DFT results

| crystal | symmetry | system | functional | remark | work function Φ [eV] | experiment |
|---|---|---|---|---|---|---|
| Ag(111) slab | - | thickness t = 12.0 Å | AM05 | - | 4.4 | work function = 4.5 eV (single crystal, (111) face, 298 K, UPS secondary electron cutoff) |
| Co | Fm-3m | (110) surface, 8.6 Å film | WC | - | 4.6 | Co (fcc, Fm-3m): work function = 5 eV |
| HfAl | P-6m2 | (11-20) surface, 7.7 Å film | PBEsol | - | 3.2 | - |
| TaTiB2 | R-3m | (10-10) surface, 3.7 Å film | AM05 | - | 3.0 | - |
| tetragonal SnSiTe | P4/nmm, #129 | 2D sheet, thickness of 2 layers | LDA | - | 5.2 | - |
| tetragonal ordered Si₁.₅Ge₀.₅C(100) slab | I4̄m2, #119 | thickness t = 6.5 Å | r²SCAN | doubtful | 4.4 | - |
| hexagonal ordered Hf₀.₅Zr₀.₅N(112̄0) slab | P6̄m2, #187 | thickness t = 6.3 Å | PBEsol | - | 3.9 | - |
| cubic InTe(001) slab | Fm3̄m, #225 | thickness t = 18.9 Å | PBE | - | 4.4 | - |
| trigonal RuIr(101̄0) slab | P3̄m1, #164 | thickness t = 7.0 Å | PBEsol | - | 5.3 | - |
| orthorhombic TiNbO₄(010) slab | Cmmm, #65 | thickness t = 13.5 Å | r²SCAN | - | 4.3 | - |
| CaGe | - | (001)-oriented film, with a thickness of about 8 Å | LDA | - | 3.8 | - |
| Hf2ZrCN2 | P-3m1 | (10-10) surface, 8.4 Å film | r²SCAN | - | 3.9 | - |